Relaxed structures from a DFT study of the reaction SiH3CH3* → CH3* + SiH3* on Si-terminated NbSi2(10-12) precovered with 16.3 F per nm²

They can include metastable forms and reference structures, such as a clean host or a free molecule. Learned potentials proposed many of the starting structures, and made any amorphous part.

A slab (F25Nb27Si60), relaxed in rev-vdW-DF2 with the first 45 atoms held:
112
Lattice="14.3393 0 0 -4.658 10.7008 0 0 0 27.5" pbc="T T F"
Si 10.837 1.617 6
Si 6.56 2.243 6.037
Si -0.275 5.184 6
Si 9.787 5.81 6.037
Si 2.952 8.751 6
Si -1.325 9.377 6.037
Si 13.782 0.504 6.487
Si 2.67 4.071 6.487
Si 5.897 7.638 6.487
Nb 8.364 0.541 6.881
Si 4.105 1.081 6.863
Nb 11.592 4.108 6.881
Si 7.332 4.648 6.863
Nb 0.479 7.674 6.881
Si 10.559 8.215 6.863
Nb 0.284 2.986 7.313
Nb 3.511 6.553 7.313
Nb 6.738 10.12 7.313
Nb 1.702 0.082 7.744
Nb 4.929 3.648 7.744
Nb 8.156 7.215 7.744
Si 9.119 3.031 7.763
Si -1.993 6.598 7.763
Si 1.234 10.165 7.763
Si 12.238 1.901 8.138
Si 1.126 5.468 8.138
Si 4.353 9.035 8.138
Si 6.803 2.023 8.588
Si 2.526 2.649 8.626
Si 10.03 5.59 8.588
Si 5.753 6.216 8.626
Si -1.082 9.157 8.588
Si 8.981 9.783 8.626
Si 9.748 0.911 9.076
Si -1.364 4.478 9.076
Si 1.863 8.045 9.076
Nb 4.331 0.947 9.47
Si 0.071 1.487 9.451
Nb 7.558 4.514 9.47
Si 3.298 5.054 9.451
Nb 10.785 8.081 9.47
Si 6.525 8.621 9.451
Nb 10.589 3.393 9.901
Nb -0.523 6.96 9.901
Nb 2.704 10.526 9.901
Nb 11.993 0.471 10.304
Nb 0.859 4.069 10.337
Nb 4.116 7.637 10.336
Si 5.09 3.451 10.388
Si 8.291 6.994 10.367
Si -2.77 10.555 10.37
Si 8.227 2.312 10.657
Si 11.443 5.901 10.711
Si 0.309 9.42 10.731
Si 2.824 2.414 11.138
Si 9.207 9.549 11.129
Si 5.989 5.981 11.2
Si 1.776 6.651 11.206
Si 4.938 10.133 11.284
Si 12.853 3.116 11.4
Si 5.718 1.31 11.542
Si 9.035 4.905 11.593
Si -2.167 8.488 11.64
Nb 0.331 1.315 11.974
Si 10.379 1.684 12.005
Si -0.754 5.505 12.026
Nb 6.776 8.414 12.018
Nb 3.494 4.908 12.113
Si 2.46 9.096 12.116
Nb 3.427 0.215 12.44
Nb 6.722 3.686 12.44
Nb 9.85 7.396 12.425
Nb 7.874 1.023 12.826
Si 12.439 0.636 12.918
Si 1.444 3.387 12.883
Nb -0.008 7.903 12.864
Nb 11.273 4.854 13.056
Si 4.483 8.367 13.284
Si 9.362 3.214 13.596
F 3.98 6.705 13.562
Si 1.462 5.81 13.655
F 7.378 9.909 13.713
Si 0.948 10.224 13.872
Si 12.202 2.682 13.954
F 7.229 5.167 13.99
F 3.887 1.811 14.072
F 6.793 2.428 14.09
F 10.207 6.333 14.123
F 10.043 8.945 14.087
Si -3.856 10.588 14.078
F 0.589 4.315 14.256
Si 6.874 6.83 14.34
Si 3.884 3.476 14.398
F -2.239 10.309 14.447
F 8.3 0.199 14.689
F -1.231 7.462 14.711
F 1.082 8.713 14.685
F 1.985 6.222 15.113
F 5.66 0.361 15.237
F 9.111 3.341 15.182
Si -1.831 5.939 15.251
F 5.688 6.405 15.327
F 8.128 7.161 15.272
F 5.108 3.705 15.394
Si 4.873 9.731 15.399
F 0.242 0.321 15.51
F 10.44 0.379 15.472
F 2.666 3.439 15.458
F 6.126 8.776 15.827
F -0.598 5.436 16.131
F 11.464 6.422 16.356
F 3.898 9.483 16.629
